MN12-SX gives orthorhombic CdPb3Te2S2 (space group Pmmm) a computed energy gap of 0.81 eV.

HISS+SOC gives orthorhombic GaLiSeS (space group I212121) a computed energy gap of 4.19 eV.

r²SCANh predicts that KCd2InSe4 (space group I-42m) has a computed energy gap of 1.62 eV.

DFT (PBEsol) gives rhombohedral potassium yttrium bismuth oxide (KY2BiO6) (space group R3) (under 8 GPa) a computed energy gap of 1.76 eV.

PBEsol+DMFT predicts that orthorhombic Y-Pd-Au-Ag compound YPdAuAg (space group F222) has a computed energy gap of 0.00 eV.

GW (G0W0@HSE06) gives CuAu-ordered copper aluminium diselenide (uniaxial [110] strain of -1.6%) (remark: doubtful: the cell may not be fully relaxed) a computed energy gap of 2.38 eV. When unstrained CuAlSe2 (chalcopyrite, I-42d) is measured, the band gap is 2.7 eV (direct).

HSE06 hybrid DFT gives orthorhombic SnZnAsSb (space group I212121) a computed energy gap of 0.26 eV.

HSEsol gives monoclinic BiGa2SbS4 (space group P2) a computed energy gap of 0.00 eV.